Calculated properties

ordered ZnS0.6Se0.4 (I-4m2), Ga substituting for Zn (next to 4 S), 1 in every 25 substituted
functional: DFT-r2SCAN
energy of substitution: 1.81 eV

3C-GaP
functional: DFT-r2SCAN
remark: doubtful: it includes the strain energy of another functional's geometry
formation energy: -0.51 eV per atom
measured: formation enthalpy -102 kJ/mol (cubic)

SiO2 (P1), neutral H in an interstitial position, periodic cell with 24 atoms
functional: DFT-PBE
remark: doubtful
largest atomic spin magnetic moment: 0.887 μB

hexagonal close-packed Ru, neutral H in an interstitial position, 36-site supercell, all Δμ = 0 relative to the elemental phases
functional: DFT-PBEsol
energy of formation: 0.15 eV